Calculated properties

Co3CuInBi in P3m1 by r²SCAN (remark: doubtful) -> V/N 14.8 Å3/atom